Computed values

Compound & Case & Method & Remark & Result \\
\hline
CH$_2$CCHC(a) → CH$_2$C(a) + CHC(a) on oxygen-precovered iridium (111) at 3.9 O nm⁻² & 1.03 nm² cell & RPBE//rev-vdW-DF2 & - & activation barrier from the adsorbed reactant 1.44 eV; reverse activation barrier from the separately adsorbed products 0.96 eV; energy of the transition state less that on the clean surface, both relative to the gas 0.46 eV \\
the reaction Hf(HCl)(NH)Cl3* → Hf(NH)Cl3* + HCl* on Hf/N-terminated HfN(100) & - & rev-vdW-DF2 & this method missed its lab check; freeing the products takes more than this barrier; only an estimate, as no saddle converged; a reactant or product has no intact minimum & activation barrier from the adsorbed reactant 0.25 eV \\
the reaction MoO2I2* → MoO2I* + I* on Mo(110) precovered with 10.7 CO per nm² & 1.12 nm² cell & optB88-vdW//rev-vdW-DF2 & the same calculation in rev-vdW-DF2 missed its lab check on clean surfaces' barriers; the layer rearranges into a higher form than its reference, and a lower one may exist; the barrier may be too high, as the path starts above the reactants' lowest state; the saddle has no imaginary mode on a rigid slab & activation barrier from the adsorbed reactant 1.24 eV \\
the reaction Pt(CH2CHCH2)2* → Pt(CH2CHCH2)(CH2CHCH)* + H* on Si-terminated PtSi(011) (axes b < a < c) precovered with 5.7 Cl per nm² & 1.58 nm² cell & optB88-vdW//rev-vdW-DF2 & the same calculation in rev-vdW-DF2 missed its lab check on clean surfaces' barriers; the layer rearranges into a higher form than its reference, and a lower one may exist; the barrier may be too low, as DFT didn't follow the whole path & activation barrier from the adsorbed reactant 0.94 eV; energy of the transition state relative to the gas-phase reactant 0.18 eV; energy of the transition state less that on the clean surface, both relative to the gas 3.08 eV \\
reaction ZrCpCl3* → ZrCl3* + (Cp)* on Al-terminated D023-ZrAl3(110) & - & RPBE//rev-vdW-DF2 & DFT didn't follow the whole path & activation barrier from the adsorbed reactant 1.19 eV; energy of the transition state relative to the gas-phase reactant 1.04 eV \\
CH$_2$NH* → CHNH* + H* step on a η2-CuAl(001) slab with Al/Cu termination, Miller indices referred to axes b < c < a & - & RPBE//rev-vdW-DF2 & - & activation barrier from the adsorbed reactant 0.69 eV; energy of the transition state relative to the gas-phase reactant -0.81 eV \\
the reaction Ru(acac)2(CO)2* → Ru(CH3C(O)CC(CH3)O)(acac)(CO)2* + H* on Al-terminated RuAl(100) precovered with 4.3 C2H5 per nm² & 1.61 nm² cell, acac: acetylacetonate & rev-vdW-DF2 & this method missed its lab check on clean surfaces' barriers & activation barrier from the adsorbed reactant 0.45 eV \\
elementary step SiIOCH(CH$_3$)$_2$* → CH$_3$CH(CH$_3$)O* + SiI* over Si/Ti-terminated C54-TiSi$_2$(131) with lattice axes ordered a < b < c & - & rev-vdW-DF2 & this method missed its lab check & activation barrier from the adsorbed reactant 0.39 eV \\
BH$_3$* → BH$_2$* + H* on acac-precovered Rh(211) (1.7 acac/nm²) & 1.78 nm² cell, acac: acetylacetonate & r²SCAN+rVV10//rev-vdW-DF2 & the same calculation in rev-vdW-DF2 missed its lab check on clean surfaces' barriers; the slab's lower magnetic state isn't used & activation barrier from the adsorbed reactant 0.05 eV \\
elementary step SiCl$_2$CH$_3$* + * → CH$_3$* + SiCl$_2$* on W(110) & - & optB88-vdW//rev-vdW-DF2 & the same calculation in rev-vdW-DF2 missed its lab check; only an estimate, as no saddle converged; further bonds break past the saddle & activation barrier from the adsorbed reactant 1.08 eV \\
reaction Hf(CH3NCH2)(N(CH3)2)3* → Hf(N(CH3)2)3* + CH3NCH2* on Si-terminated HfSi(210) (axes b < c < a) & - & r²SCAN+rVV10//rev-vdW-DF2 & the same calculation in rev-vdW-DF2 missed its lab check & activation barrier from the adsorbed reactant 0.84 eV \\
the reaction Ni(CH2CHCH2)(Cp)* → Ni(CH2CHCH2)* + (Cp)* on Al/Ni-terminated NiAl(110) precovered with 12.8 Al per nm² & 0.94 nm² cell & r²SCAN+rVV10//rev-vdW-DF2 & the same calculation in rev-vdW-DF2 missed its lab check on clean surfaces' barriers; the surface itself rearranges; the barrier may be far too high, as the path may not begin at the reactant's lowest pose; the saddle has no imaginary mode on a rigid slab; DFT didn't follow the whole path & activation barrier from the adsorbed reactant 1.15 eV; reverse activation barrier from the separately adsorbed products 2.27 eV \\